When CuAl<sub>3</sub>As<sub>2</sub>Te<sub>2</sub> (P-4m2, #115) is calculated with r2SCAN+rVV10, the formation energy from the elements is -0.49 eV/atom.
We ran r²SCAN on Na<sub>2</sub>HfTe<sub>3</sub> (C2/m, #12) and found that its density ρ is 5.62 g/cm^3, its signed distance to the hull of all other phases (positive above) is -47 meV atom⁻¹ and its cohesive energy per atom is 3.66 eV/atom.
When RbSm3F10 (Fm-3m) is calculated with r²SCAN, the bulk modulus B is 90 GPa.
We ran r²SCAN on defect chalcopyrite HgAl<sub>2</sub>S<sub>4</sub> (102) and found that its surface formation energy is 0.62 J m-2.
We ran an independent-particle absorption spectrum (r2SCAN+U, shifted to HSE06's gap) on AgCu6VMo5O24 (P1) (gap: HSE06, wavelength: 589, thickness: 30) and found that its theoretical offset of the absorption edge above E<sub>g</sub> is 0.03 eV, its n(589 nm) is 2.26 and its birefringence Δn at 589 nm is 0.158.
When Zr2NiAs (P21/m) is calculated with r2SCAN+rVV10, the cell volume per atom is 17.5 A^3/atom.
We ran HSE on α-Mg<sub>2</sub>V<sub>2</sub>O<sub>7</sub> (P2<sub>1</sub>/c, #14) and found that its theoretical smallest direct gap is 4.91 eV, its density ρ is 3.38 g/cm^3 and its signed distance to the hull of all other phases (positive above) is 11 meV atom⁻¹. When Mg2V2O7 (triclinic, P-1) is measured, the density is 3.26 g/cm³ (calculated from X-ray cell).
When ScNiCu<sub>2</sub> (I4/mmm, #139) is calculated with r²SCAN, the density ρ is 7.25 g/cm^3, the signed distance to the hull of all other phases (positive above) is 58 meV atom⁻¹, the cohesive energy per atom is 4.37 eV/atom and the Fermi-level density of states is 0.43 per eV per atom.
We ran r²SCAN on Zr<sub>5</sub>Te<sub>6</sub> (P-3m1, #164) and found that its density ρ is 7.04 g/cm^3, its signed distance to the hull of all other phases (positive above) is 32 meV atom⁻¹, its cohesive energy per atom is 4.86 eV/atom and its Fermi-level density of states is 0.51 per eV per atom.
When Ni<sub>2</sub>PtGa (P4/mmm, #123) is calculated with r²SCAN, the bulk modulus B is 212 GPa.
When pyrite-type PtBi<sub>2</sub> (210) is calculated with r²SCAN, the work function Φ is 4.35 eV.
We ran isotropic Eliashberg theory in r2SCAN on MgPdIn<sub>4</sub> (I4/mcm, #140) and found that its isotropic Migdal–Eliashberg critical temperature is 0.9 K.